Relaxed structures from a DFT study of interstitial He at the C core of the Frank partial of vacancy type in SiC (P63mc)

They can include metastable forms and reference structures, such as a clean host or a free molecule. Learned potentials proposed many of the starting structures, and made any amorphous part.

The defect in the dipole's cell (C360HeSi360, charge +1, net moment 1 μB), relaxed in r2SCAN:
721
Lattice="15.9459 -19.0004 0.0069 16.0182 19.0004 0.1043 0 0 12.3107" pbc="T T T"
Si 19.472 -8.433 0.049
C 21.251 -8.995 0.051
C 14.197 -6.488 0.051
C 19.481 -6.546 0.072
Si 15.984 -5.931 0.069
Si 21.236 -5.865 0.075
C 16.032 -4.06 0.106
C 21.253 -3.999 0.095
C 10.711 -3.71 0.071
Si 17.797 -3.438 0.111
Si 12.555 -3.344 0.105
C 9.038 2.896 0.12
Si 21.251 3.99 0.147
C 10.699 5.619 0.116
Si 7.114 5.755 0.066
C 16.013 5.931 0.124
C 21.276 5.851 0.107
Si 12.466 6.384 0.12
Si 17.774 6.571 0.116
C 7.126 7.658 0.064
C 12.471 8.258 0.097
C 17.769 8.463 0.091
Si 10.662 8.686 0.087
Si 15.993 9.079 0.091
C 10.663 10.565 0.065
C 17.876 -1.565 0.152
C 12.699 -1.518 0.19
Si 10.996 -0.881 0.248
Si 16.139 -0.936 0.163
Si 21.36 -0.914 0.152
C 16.131 0.929 0.195
Si 14.4 1.552 0.208
Si 19.543 1.551 0.224
C 14.299 3.41 0.164
C 19.494 3.421 0.157
Si 10.756 3.771 0.156
Si 16.039 4.058 0.154
C 11.081 0.905 0.291
C 21.278 0.915 0.305
Si 9.294 1.06 0.395
Si 6.275 0.21 1.257
C 25.257 0.461 1.346
C 7.997 -3.329 1.399
C 2.619 -2.908 1.444
Si 4.443 -2.324 1.419
C 4.459 -0.373 1.362
Si 0.778 0.324 1.426
C 16.775 -16.753 1.469
C 18.614 -14.199 1.519
C 13.231 -14.037 1.5
Si 15.028 -13.487 1.512
Si 20.399 -13.511 1.547
C 15.04 -11.569 1.542
C 9.73 -11.098 1.518
Si 13.285 -10.822 1.536
C 7.944 -8.388 1.5
Si 11.514 -8.149 1.538
C 6.163 -5.678 1.475
Si 7.97 -5.236 1.459
Si 24.228 -1.104 1.539
C 30.887 -0.306 1.537
Si 27.183 0.532 1.478
C 6.319 2.295 1.492
Si 2.652 2.88 1.47
C 20.399 -11.585 1.573
Si 18.605 -10.994 1.561
C 18.597 -9.095 1.581
C 13.266 -8.93 1.555
C 23.924 -8.746 1.6
Si 16.829 -8.456 1.577
Si 22.117 -8.304 1.596
C 16.844 -6.567 1.605
C 22.117 -6.437 1.611
C 11.521 -6.265 1.557
Si 18.611 -5.937 1.615
Si 13.342 -5.835 1.593
Si 23.865 -5.71 1.601
C 18.647 -4.064 1.644
C 13.4 -3.984 1.641
C 23.844 -3.891 1.598
Si 20.398 -3.405 1.643
Si 9.813 -3.022 1.612
Si 25.497 -2.976 1.592
C 29.107 -2.933 1.566
C 27.363 2.521 1.562
Si 29.183 3.027 1.574
Si 8.045 3.32 1.632
Si 23.878 3.8 1.577
C 8.028 5.223 1.617
C 23.933 5.647 1.588
Si 25.753 6.003 1.601
Si 9.78 6.105 1.646
Si 20.416 6.508 1.643
C 9.797 7.985 1.628
Si 7.981 8.378 1.605
C 15.125 8.424 1.635
C 20.418 8.39 1.621
Si 23.994 8.721 1.608
Si 13.332 8.945 1.632
Si 18.656 9.076 1.625
C 13.319 10.843 1.608
C 18.64 10.975 1.606
Si 11.511 11.3 1.602
Si 22.201 11.41 1.601
Si 16.856 11.631 1.604
C 11.495 13.214 1.589
C 16.838 13.554 1.583
Si 13.215 14.088 1.581
Si 18.633 14.167 1.576
Si 14.967 16.754 1.554
Si 15.187 -3.42 1.651
C 15.282 -1.555 1.7
C 20.493 -1.544 1.684
Si 13.559 -0.917 1.727
Si 18.735 -0.937 1.695
Si 16.965 1.562 1.733
C 11.69 3.323 1.708
C 16.899 3.438 1.697
C 22.093 3.359 1.691
Si 13.422 3.994 1.699
Si 18.645 4.056 1.692
C 13.376 5.843 1.664
C 18.642 5.931 1.659
Si 15.131 6.539 1.659
C 9.936 -1.181 1.816
C 13.579 0.925 1.759
C 18.7 0.927 1.753
Si 11.849 1.512 1.811
Si 22.169 1.514 1.883
C 8.765 -0.1 2.058
C 7.304 -0.577 2.579
Si 24.478 1.276 2.832
Si 7.178 -2.53 2.894
Si 3.54 0.308 2.929
C 14.036 -16.691 3.004
Si 15.866 -16.096 3.014
C 15.91 -14.172 3.046
Si 12.38 -13.297 3.043
Si 8.847 -7.854 3.039
C 8.834 -5.953 3.016
Si 5.31 -4.955 3.007
C 5.342 -3.006 2.967
C 1.706 -0.326 2.958
C 28.056 -0.27 3.04
C 3.575 2.238 3.002
Si 5.386 2.923 3.028
Si 17.707 -13.553 3.062
C 17.715 -11.636 3.093
C 12.383 -11.383 3.07
Si 15.94 -10.968 3.087
Si 21.262 -10.882 3.121
Si 10.637 -10.57 3.06
C 15.935 -9.073 3.109
C 21.252 -8.995 3.129
C 10.6 -8.677 3.07
Si 14.178 -8.367 3.101
Si 19.472 -8.433 3.126
Si 24.798 -8.039 3.14
C 14.197 -6.488 3.129
C 24.799 -6.169 3.138
Si 15.984 -5.931 3.147
Si 10.662 -5.576 3.095
Si 26.52 -5.268 3.134
C 10.709 -3.707 3.148
Si 22.992 -3.316 3.136
C 26.492 -3.338 3.128
Si 28.155 -2.333 3.1
C 23.156 -1.42 3.11
Si 29.954 0.356 3.073
C 24.697 3.094 3.095
Si 26.542 3.326 3.111
C 5.377 4.878 3.08
C 26.6 5.248 3.135
Si 7.113 5.752 3.143
Si 23.075 6.329 3.139
C 7.126 7.656 3.142
C 23.076 8.204 3.145
C 10.663 10.564 3.143
C 21.303 10.845 3.143
C 15.974 10.981 3.147
Si 14.174 11.553 3.143
Si 19.537 11.583 3.141
C 14.146 13.494 3.123
C 19.526 13.505 3.119
Si 15.925 14.187 3.118
C 15.899 16.116 3.096
Si 17.719 16.747 3.085
C 19.481 -6.546 3.15
Si 21.236 -5.865 3.153
C 16.032 -4.06 3.184
C 21.254 -3.999 3.173
Si 17.797 -3.438 3.189
Si 12.552 -3.34 3.183
C 17.876 -1.565 3.23
Si 16.139 -0.936 3.241
Si 21.361 -0.914 3.229
C 8.994 2.872 3.199
C 14.3 3.41 3.243
C 19.495 3.421 3.235
Si 10.744 3.755 3.232
Si 21.251 3.99 3.225
Si 16.039 4.058 3.233
C 10.691 5.608 3.193
C 16.013 5.93 3.202
C 21.277 5.851 3.184
Si 12.463 6.379 3.197
Si 17.773 6.571 3.194
C 12.469 8.255 3.174
C 17.769 8.463 3.169
Si 10.661 8.685 3.165
Si 21.321 8.954 3.156
Si 15.993 9.079 3.169
C 12.692 -1.512 3.267
Si 10.987 -0.872 3.325
C 16.131 0.929 3.274
Si 14.4 1.552 3.288
Si 19.543 1.551 3.302
C 11.048 0.916 3.37
C 21.279 0.915 3.383
Si 9.237 1.045 3.474
Si 6.325 0.252 4.305
C 4.484 -0.356 4.429
C 25.257 0.461 4.423
C 16.775 -16.752 4.547
Si 7.97 -5.234 4.537
C 7.998 -3.325 4.478
C 2.625 -2.901 4.521
Si 4.451 -2.31 4.496
Si 0.777 0.325 4.505
Si 2.652 2.882 4.548
C 18.613 -14.198 4.597
C 13.231 -14.037 4.577
Si 15.028 -13.487 4.59
Si 20.399 -13.511 4.625
C 15.04 -11.569 4.62
C 9.73 -11.098 4.595
Si 18.604 -10.994 4.639
Si 13.284 -10.822 4.613
C 13.265 -8.929 4.632
C 7.944 -8.388 4.577
Si 11.514 -8.148 4.616
C 11.52 -6.264 4.635
C 6.164 -5.677 4.553
C 29.107 -2.933 4.644
Si 24.228 -1.104 4.617
C 30.887 -0.306 4.616
Si 27.183 0.532 4.556
C 6.343 2.291 4.553
C 27.363 2.521 4.64
Si 14.967 16.754 4.632
C 20.399 -11.585 4.651
C 18.597 -9.095 4.659
C 23.924 -8.747 4.678
Si 16.829 -8.456 4.655
Si 22.118 -8.304 4.673
C 16.845 -6.567 4.682
C 22.118 -6.437 4.688
Si 18.611 -5.937 4.692
Si 13.341 -5.834 4.67
Si 23.865 -5.71 4.678
C 18.647 -4.064 4.721
C 13.399 -3.982 4.718
C 23.844 -3.891 4.676
Si 15.186 -3.419 4.729
Si 20.398 -3.405 4.72
Si 9.814 -3.02 4.69
Si 25.497 -2.976 4.67
Si 29.183 3.027 4.652
Si 8.034 3.316 4.707
Si 23.878 3.8 4.655
C 8.027 5.22 4.694
C 23.933 5.647 4.666
C 13.374 5.842 4.741
C 18.642 5.931 4.736
Si 25.753 6.004 4.678
Si 9.778 6.102 4.724
Si 15.129 6.538 4.736
Si 20.416 6.508 4.721
C 9.797 7.982 4.706
Si 7.981 8.377 4.682
C 15.124 8.423 4.712
C 20.418 8.39 4.699
Si 23.994 8.721 4.685
Si 13.331 8.944 4.709
Si 18.656 9.076 4.703
C 13.319 10.842 4.685
C 18.641 10.976 4.684
Si 11.51 11.3 4.679
Si 22.201 11.411 4.679
Si 16.857 11.633 4.681
C 11.495 13.214 4.667
C 16.84 13.556 4.66
Si 13.215 14.088 4.658
Si 18.636 14.171 4.653
C 15.279 -1.554 4.777
C 20.493 -1.544 4.762
Si 13.556 -0.916 4.804
Si 18.735 -0.937 4.773
C 13.571 0.926 4.835
C 18.7 0.927 4.831
Si 16.965 1.562 4.812
C 11.683 3.322 4.784
C 16.899 3.438 4.775
C 22.093 3.359 4.768
Si 13.418 3.993 4.775
Si 18.646 4.056 4.77
C 9.937 -1.181 4.895
Si 11.837 1.51 4.886
Si 22.169 1.514 4.961
C 8.764 -0.098 5.138
C 7.301 -0.569 5.654
Si 24.478 1.276 5.909
C 5.343 -3.003 6.044
Si 7.177 -2.524 5.971
C 1.712 -0.324 6.033
Si 3.552 0.31 6
C 14.036 -16.691 6.082
Si 15.865 -16.096 6.091
C 15.91 -14.171 6.124
Si 17.707 -13.553 6.139
Si 12.38 -13.297 6.121
C 12.383 -11.383 6.148
Si 10.637 -10.57 6.137
C 10.6 -8.677 6.148
Si 8.847 -7.854 6.116
C 8.834 -5.953 6.093
Si 5.311 -4.953 6.084
C 28.056 -0.269 6.118
C 3.58 2.24 6.077
Si 5.394 2.917 6.101
C 17.715 -11.635 6.17
Si 15.94 -10.968 6.164
Si 21.262 -10.881 6.198
C 15.935 -9.073 6.186
C 21.252 -8.995 6.207
Si 14.178 -8.366 6.179
Si 19.472 -8.433 6.204
Si 24.798 -8.039 6.218
C 14.197 -6.487 6.206
C 19.481 -6.546 6.228
C 24.799 -6.169 6.216
Si 15.983 -5.93 6.224
Si 21.236 -5.865 6.23
Si 10.662 -5.576 6.173
Si 26.52 -5.267 6.212
C 10.709 -3.707 6.226
Si 22.992 -3.316 6.214
C 26.492 -3.338 6.206
Si 28.155 -2.333 6.178
C 23.156 -1.421 6.188
Si 29.954 0.356 6.151
C 24.697 3.094 6.172
Si 26.542 3.326 6.189
C 5.379 4.875 6.155
C 26.6 5.248 6.213
Si 7.114 5.752 6.22
Si 23.075 6.329 6.216
C 7.125 7.656 6.219
C 23.076 8.204 6.222
C 17.769 8.463 6.246
Si 10.661 8.684 6.242
Si 21.321 8.954 6.233
Si 15.993 9.079 6.246
C 10.663 10.564 6.22
C 21.303 10.846 6.22
C 15.974 10.982 6.224
Si 14.174 11.553 6.22
Si 19.537 11.584 6.219
C 14.146 13.494 6.2
C 19.527 13.506 6.197
Si 15.926 14.188 6.195
C 15.901 16.118 6.173
Si 17.722 16.75 6.162
C 16.032 -4.059 6.261
C 21.254 -3.999 6.251
Si 17.797 -3.438 6.267
Si 12.552 -3.339 6.261
C 17.875 -1.565 6.307
C 12.691 -1.512 6.345
Si 16.137 -0.935 6.318
Si 21.361 -0.914 6.307
C 8.99 2.871 6.272
C 14.298 3.41 6.319
C 19.495 3.421 6.313
Si 10.741 3.755 6.309
Si 21.251 3.99 6.303
Si 16.038 4.058 6.309
C 10.69 5.607 6.271
C 16.012 5.93 6.279
C 21.277 5.851 6.262
Si 12.462 6.379 6.275
Si 17.773 6.571 6.271
C 12.469 8.255 6.252
Si 10.986 -0.872 6.404
C 16.129 0.929 6.35
Si 14.396 1.551 6.364
Si 19.544 1.551 6.379
C 11.046 0.916 6.451
C 21.279 0.915 6.461
Si 9.236 1.045 6.552
Si 6.328 0.247 7.375
C 4.486 -0.356 7.505
C 25.257 0.461 7.501
C 16.776 -16.752 7.623
C 6.164 -5.677 7.63
Si 7.97 -5.235 7.613
C 7.998 -3.326 7.554
C 2.625 -2.901 7.599
Si 4.452 -2.31 7.573
Si 0.779 0.325 7.581
Si 27.183 0.532 7.634
C 6.344 2.29 7.628
Si 2.652 2.882 7.623
C 18.613 -14.198 7.674
C 13.231 -14.037 7.655
Si 15.028 -13.487 7.668
Si 20.399 -13.51 7.699
C 15.04 -11.569 7.697
C 20.399 -11.584 7.727
C 9.73 -11.098 7.673
Si 18.604 -10.993 7.716
Si 13.284 -10.822 7.691
C 18.597 -9.095 7.736
C 13.265 -8.929 7.71
Si 16.829 -8.456 7.732
C 7.944 -8.388 7.654
Si 11.515 -8.149 7.693
C 11.521 -6.265 7.712
Si 13.342 -5.834 7.747
Si 25.497 -2.976 7.747
C 29.108 -2.933 7.721
Si 24.228 -1.104 7.694
C 30.888 -0.306 7.692
C 27.363 2.521 7.717
Si 29.183 3.027 7.73
Si 23.878 3.8 7.733
C 23.933 5.647 7.743
C 11.495 13.214 7.744
C 16.84 13.556 7.738
Si 13.215 14.088 7.736
Si 18.636 14.171 7.731
Si 14.967 16.755 7.709
C 23.924 -8.746 7.755
Si 22.117 -8.304 7.751
C 16.844 -6.567 7.76
C 22.118 -6.437 7.766
Si 18.611 -5.937 7.77
Si 23.865 -5.71 7.756
C 18.647 -4.064 7.799
C 13.399 -3.983 7.795
C 23.844 -3.891 7.753
Si 15.186 -3.419 7.806
Si 20.398 -3.405 7.798
Si 9.814 -3.021 7.769
C 20.493 -1.544 7.84
Si 8.034 3.317 7.783
C 22.093 3.359 7.846
Si 18.645 4.056 7.847
C 8.027 5.221 7.772
C 13.374 5.842 7.818
C 18.642 5.931 7.814
Si 25.753 6.003 7.756
Si 9.779 6.103 7.801
Si 15.129 6.538 7.814
Si 20.416 6.508 7.798
C 9.797 7.983 7.783
Si 7.981 8.378 7.759
C 15.124 8.423 7.79
C 20.418 8.39 7.776
Si 23.994 8.721 7.762
Si 13.331 8.944 7.786
Si 18.656 9.076 7.78
C 13.319 10.842 7.763
C 18.641 10.976 7.761
Si 11.511 11.3 7.757
Si 22.201 11.411 7.757
Si 16.857 11.633 7.759
C 15.279 -1.554 7.855
Si 13.556 -0.916 7.882
Si 18.735 -0.937 7.85
C 13.571 0.926 7.913
C 18.7 0.927 7.908
Si 16.965 1.562 7.888
C 11.684 3.322 7.86
C 16.899 3.438 7.851
Si 13.418 3.993 7.852
C 9.935 -1.182 7.976
Si 11.837 1.51 7.964
Si 22.169 1.514 8.039
C 8.761 -0.101 8.223
C 7.297 -0.577 8.727
Si 7.176 -2.531 9.048
Si 24.478 1.276 8.987
C 5.342 -3.006 9.122
C 1.711 -0.325 9.11
Si 3.55 0.309 9.074
C 14.037 -16.691 9.159
Si 15.866 -16.096 9.168
C 15.91 -14.172 9.202
Si 17.708 -13.553 9.216
Si 12.38 -13.297 9.199
C 17.715 -11.636 9.248
C 12.383 -11.383 9.225
Si 15.94 -10.968 9.242
Si 10.637 -10.57 9.215
C 10.601 -8.678 9.225
Si 8.848 -7.856 9.193
C 8.835 -5.956 9.169
Si 5.31 -4.955 9.162
C 28.057 -0.269 9.195
Si 29.954 0.356 9.228
C 3.576 2.239 9.151
Si 5.385 2.925 9.169
C 5.378 4.881 9.229
Si 17.721 16.749 9.239
Si 21.261 -10.88 9.275
C 15.935 -9.073 9.264
C 21.251 -8.995 9.284
Si 14.178 -8.367 9.256
Si 19.472 -8.433 9.282
Si 24.798 -8.039 9.296
C 14.197 -6.488 9.283
C 19.481 -6.546 9.305
C 24.799 -6.169 9.294
Si 15.984 -5.93 9.302
Si 21.236 -5.865 9.308
Si 10.663 -5.578 9.25
Si 26.52 -5.267 9.29
C 16.032 -4.059 9.339
C 21.253 -3.999 9.328
C 10.711 -3.709 9.303
Si 17.797 -3.438 9.344
Si 12.552 -3.34 9.338
Si 22.992 -3.316 9.292
C 26.492 -3.338 9.283
Si 28.155 -2.333 9.255
C 23.156 -1.42 9.266
C 8.998 2.876 9.345
C 24.697 3.094 9.25
Si 26.542 3.326 9.267
C 26.6 5.248 9.29
C 10.692 5.61 9.349
Si 7.113 5.757 9.295
C 21.277 5.851 9.339
Si 23.075 6.329 9.294
Si 17.773 6.571 9.349
C 7.125 7.658 9.296
C 23.076 8.204 9.3
C 12.469 8.256 9.33
C 17.769 8.463 9.324
Si 10.661 8.686 9.319
Si 21.321 8.954 9.311
Si 15.993 9.079 9.324
C 10.663 10.565 9.298
C 21.303 10.845 9.298
C 15.974 10.982 9.302
Si 14.174 11.554 9.297
Si 19.537 11.583 9.296
C 14.146 13.494 9.278
C 19.526 13.505 9.274
Si 15.926 14.187 9.273
C 15.9 16.117 9.251
C 17.876 -1.565 9.384
C 12.691 -1.512 9.423
Si 16.139 -0.936 9.395
Si 21.361 -0.914 9.385
C 16.131 0.929 9.427
Si 14.4 1.552 9.44
C 14.299 3.41 9.395
C 19.495 3.421 9.39
Si 10.747 3.758 9.386
Si 21.251 3.99 9.38
Si 16.039 4.058 9.386
C 16.013 5.93 9.356
Si 12.464 6.38 9.352
Si 10.987 -0.872 9.483
C 11.047 0.916 9.53
C 21.278 0.915 9.538
Si 19.543 1.551 9.457
Si 9.238 1.049 9.631
Si 6.318 0.215 10.437
C 8 -3.338 10.628
C 4.478 -0.366 10.582
C 25.257 0.461 10.579
C 16.776 -16.753 10.701
C 13.231 -14.037 10.733
Si 15.028 -13.487 10.745
C 7.945 -8.388 10.732
C 6.163 -5.679 10.708
Si 7.971 -5.241 10.689
C 2.622 -2.905 10.676
Si 4.447 -2.318 10.65
Si 0.779 0.324 10.658
Si 27.183 0.532 10.711
C 6.325 2.316 10.683
Si 2.653 2.881 10.7
C 18.614 -14.199 10.751
Si 20.4 -13.511 10.777
C 15.041 -11.569 10.775
C 20.399 -11.585 10.805
C 9.73 -11.098 10.75
Si 18.605 -10.994 10.794
Si 13.285 -10.822 10.769
C 18.597 -9.095 10.814
C 13.266 -8.93 10.787
C 23.924 -8.746 10.833
Si 16.829 -8.456 10.81
Si 22.117 -8.304 10.829
Si 11.514 -8.149 10.771
C 16.844 -6.567 10.837
C 22.117 -6.437 10.844
C 11.521 -6.266 10.79
Si 18.611 -5.937 10.847
Si 13.342 -5.835 10.825
Si 23.865 -5.71 10.834
C 23.844 -3.891 10.831
Si 9.815 -3.028 10.846
Si 25.497 -2.976 10.825
C 29.107 -2.933 10.799
Si 24.228 -1.104 10.772
C 30.888 -0.306 10.77
C 27.363 2.521 10.795
Si 29.183 3.027 10.807
Si 23.878 3.8 10.81
C 8.032 5.235 10.848
C 23.933 5.647 10.821
Si 25.753 6.003 10.834
Si 7.981 8.379 10.838
Si 23.994 8.721 10.84
C 13.319 10.843 10.84
C 18.64 10.975 10.839
Si 11.511 11.3 10.834
Si 22.201 11.409 10.834
Si 16.857 11.632 10.836
C 11.495 13.215 10.822
C 16.838 13.554 10.815
Si 13.215 14.088 10.813
Si 18.634 14.169 10.809
Si 14.967 16.754 10.787
C 18.647 -4.064 10.876
C 13.4 -3.984 10.872
Si 15.187 -3.42 10.884
Si 20.398 -3.405 10.876
C 15.281 -1.555 10.932
C 20.493 -1.544 10.917
Si 18.735 -0.937 10.928
Si 8.051 3.346 10.852
C 11.689 3.325 10.938
C 16.899 3.438 10.929
C 22.093 3.359 10.924
Si 13.422 3.995 10.929
Si 18.645 4.056 10.925
C 13.376 5.844 10.896
C 18.642 5.931 10.891
Si 9.784 6.11 10.879
Si 15.131 6.539 10.891
Si 20.416 6.508 10.876
C 9.798 7.987 10.861
C 15.125 8.424 10.867
C 20.418 8.39 10.854
Si 13.332 8.945 10.864
Si 18.656 9.076 10.858
Si 13.559 -0.917 10.959
C 13.579 0.925 10.988
C 18.7 0.927 10.986
Si 11.849 1.513 11.037
Si 16.965 1.562 10.966
C 9.937 -1.189 11.055
Si 22.169 1.514 11.116
C 8.765 -0.13 11.316
C 7.298 -0.625 11.788
Si 7.174 -2.543 12.118
Si 24.478 1.276 12.065
C 14.037 -16.691 12.237
Si 15.866 -16.096 12.246
C 8.834 -5.955 12.249
Si 5.307 -4.958 12.239
C 5.337 -3.012 12.199
C 1.71 -0.326 12.188
Si 3.547 0.306 12.154
He 7.467 1.468 12.181
C 3.575 2.236 12.232
C 15.91 -14.172 12.279
Si 17.708 -13.554 12.294
Si 12.38 -13.297 12.276
C 17.716 -11.636 12.326
C 12.383 -11.383 12.303
Si 15.94 -10.968 12.32
Si 10.637 -10.57 12.293
C 15.935 -9.073 12.342
C 10.601 -8.678 12.303
Si 14.178 -8.367 12.334
Si 8.847 -7.855 12.272
Si 10.663 -5.578 12.329
Si 28.155 -2.333 12.333
C 23.156 -1.42 12.343
C 28.057 -0.269 12.273
Si 29.954 0.356 12.306
Si 5.38 2.924 12.256
C 24.697 3.094 12.328
Si 26.542 3.326 12.344
C 5.378 4.879 12.31
C 15.899 16.116 12.329
Si 17.719 16.746 12.317
Si 21.262 -10.881 12.354
Si 24.798 -8.039 12.373
C 24.799 -6.169 12.371
Si 26.52 -5.267 12.367
Si 22.992 -3.316 12.369
C 26.492 -3.338 12.361
C 26.6 5.248 12.368
Si 23.075 6.329 12.372
C 23.076 8.204 12.378
Si 21.321 8.953 12.389
C 21.303 10.845 12.376
C 15.974 10.981 12.38
Si 14.174 11.553 12.375
Si 19.536 11.582 12.374
C 14.145 13.494 12.355
C 19.524 13.503 12.352
Si 15.925 14.186 12.351
